With optB88-vdW//rev-vdW-DF2, we obtain for the reaction MoO2(acac)2(g) + 11 H2O2(g) → Mo(s) + 10 CO(g) + 18 H2O(g) (acac: acetylacetonate) (remark: this method missed its lab check, putting depositions too far uphill) an electronic reaction energy of -20.66 eV, a reaction free energy with each gas at 1 bar (200 °C) of -33.13 eV, a reaction free energy with each gas at 1 bar (300 °C) of -35.52 eV and a reaction free energy with each gas at 1 bar (400 °C) of -37.86 eV.
With rev-vdW-DF2, we obtain for the reaction Ru(EtCp)(dmpd)(g) + 19 O2(g) → Ru(s) + 14 CO2(g) + 10 H2O(g) (dmpd: 2,4-dimethylpentadienyl) (remark: this method missed its lab check, putting depositions too far uphill) an electronic reaction energy of -78.53 eV, a reaction free energy with each gas at 1 bar (200 °C) of -80.50 eV, a reaction free energy with each gas at 1 bar (300 °C) of -81.00 eV and a reaction free energy with each gas at 1 bar (400 °C) of -81.51 eV.